DFT results

crystal	space group	functional	volume [Å³ per atom]
In2GaAsP2	Cc	r²SCAN	25
IrMoO5	Amm2	PBE	13